DFT results

Crystal & Case & Functional & Remark & Result \\
\hline
cubic diamond (carbon) & S_C-N_C, charge +1 & r²SCAN & such values missed their lab check; one k-point can split like atoms by about 0.3 eV & average change in carbon 1s binding energy from its perfect-crystal value for 3 atoms 1.9 Å from the defect center (initial-state approximation) 1.54 eV; C 1s initial-state CLS (binding-energy scale, perfect-crystal reference) of one atom at a distance of 2.2 Å from the defect centre 1.57 eV; average change in carbon 1s binding energy from its perfect-crystal value for 2 atoms 2.3 Å from the defect center (initial-state approximation) 1.56 eV; average change in carbon 1s binding energy from its perfect-crystal value for 2 atoms 2.6 Å from the defect center (initial-state approximation) 0.96 eV; average change in carbon 1s binding energy from its perfect-crystal value for 2 atoms 2.7 Å from the defect center (initial-state approximation) 1.14 eV; average change in carbon 1s binding energy from its perfect-crystal value for 3 atoms 3.1 Å from the defect center (initial-state approximation) 0.45 eV \\
4H-silicon carbide & point defect Co_Si, 4H polytype, charge +1, on the Si site with 4 C at 1.89 to 1.90 Å & r²SCAN & such values missed their lab check & mean C 1s BE shift vs. defect-free bulk in the initial-state approximation (3 atoms 1.9 Å from the defect centre, lower-valued of 2 groups at this distance) 1.25 eV; initial-state chemical shift of the carbon 1s binding energy, referenced to the perfect lattice, for the atom with the higher value of 2 distinct kinds lying 1.9 Å from the centre of the defect 1.29 eV; average change in carbon 1s binding energy from its perfect-crystal value for 2 atoms 4.7 Å from the defect center (initial-state approximation) 0.45 eV \\